AlB2-type TaB2 in P6/mmm, -3% uniaxial strain along [11-20]; rMS-RPBEl; near-Fermi-level density of states (DOS, window half-width ≈ 0.2 eV) 0.337 states/eV per atom; mean carrier speed at the Fermi energy 8.787 10⁵ m/s; E_strain 14.64 meV per atom; σ (uniaxial, tension positive) -17.11 GPa
Al2Ga3Sc in P-3m1; r2SCAN meta-GGA; theoretical density 4.973 g/cm³; mean nearest-neighbour distance 2.702 Å; unit cell dimension a 4.471 Å; lattice constant c 5.941 Å; average distance from the Sc site to its 14 nearest neighbors 3.027 Å
In2ZnTi in P4/mmm, on the lattice of ScZnIn2; PBEsol+DMFT; long-time d-shell moment in the paramagnet (maximum over sites) 0.226 μB; maximum equal-time d-shell moment 1.730 μB; m*/m_band 1.236
Co2NiAl3 in C2/m; r2SCAN+rVV10; volume per atom 11.7 Å^3/atom